First-principles data

When hydroxylated monoclinic HfO2(-111), with 2.3 terminal OH and 2.3 bridging OH per nm², after adsorbing 1.5 HCl per nm² (1.31 nm² cell) is calculated with r2SCAN+rVV10, the nbb,broken per simulation cell is 0.0. When a SiO2(0001) α-quartz slab, initially clean with siloxane termination, following replacement of oxygen by fluorine (7.0 O nm⁻², 2 F for each) (1.44 nm² slab cell) is calculated with r2SCAN+rVV10 (remark: a rebuilt layer, which a real surface needn't reach), the nbb,broken per simulation cell is 11. We ran r2SCAN+rVV10 on H adsorbed on clean Al(110), coverage 1.1 nm⁻² (0.90 nm² slab cell) and found that its nbb,broken per simulation cell is 0.0. We ran r2SCAN+rVV10 on Si(100)-(2×1) slab, one OH plus one H per dimer, every OH on the same row side, after F substitution of 2.5 OH per square nanometre (1.18 nm² slab cell) and found that its nbb,broken per simulation cell is 0.0.